Computed values

- BaAcBS4 in No. 11: HSE06 hybrid DFT calculated direct band gap 3.55 eV, calculated SOC-corrected band gap 3.41 eV, calculated lowest direct bandgap including spin-orbit interaction 3.53 eV
- Ho2NBrCl2 in No. 12: r2SCAN+rVV10 (remark: 4f levels left out) calculated direct band gap 2.74 eV
- Mg2BN2Cl in No. 61: HSE06 hybrid DFT calculated direct band gap 5.09 eV, calculated SOC-corrected band gap 5.06 eV
- GdPSe3S in P-1: HSE06 hybrid DFT calculated direct band gap 2.22 eV